DFT results

Task: estimate the DD-PBE0 on HSE06 geometries result for the point defect W_{Zr} in monoclinic zirconium(IV) oxide (charge 0, spin 1, about C1 symmetry, nucleus: O with 1 W at 2.15 Å and 3 Zr at 2.16 to 2.27 Å, 2.15 Å from the atom with the most spin).
Answer: isotropic ¹⁷O hyperfine coupling a 0.68 MHz, axial ¹⁷O hyperfine coupling b (A∥ = a + 2b) 2.11 MHz, quadrupole coupling eQVzz/h of ¹⁷O -1.96 MHz and net spin on the atom (in its Voronoi cell) 0.062 electrons

Q: What does ωB97M(2) with measured sublimation enthalpies give for the reaction Ti(CH3CH(CH3)O)4(g) → Ti(s) + 4 C2H2(g) + 4 CO(g) + 10 H2(g) (remark: the same calculation in ωB97M-V missed its lab check)?
A: The reaction enthalpy at 298 K is 20.88 eV.

Q: What does DD-PBE0 give for self-trapped holes (a peroxide at charge +2) in amorphous In-Ga-Zn oxide (In:Ga:Zn = 2:3:1) (EF = E_CBM, with the perfect film as reference) (remark: a learned potential made the glass; not checked against measurements, and a related check on crystals missed)?
A: The standard deviation over sites at the top of the valence band of the formation energy (charge +2) is 0.50 eV.

Q: What does r²SCAN+rVV10 give for the etch step (*Si)2(*SiCl)SiCl + ClF(g) → (*Si)2SiClF + *SiCl2 (ClF breaking the Si-Si dimer bond) on (2×1)-reconstructed Si(100) surface with each dimer atom capped by a single Cl (computational cell spanning 1.18 nm² in the surface plane) (remark: so low a frequency is only rough)?
A: The lower bound on the transition state's imaginary frequency is 70 cm-1.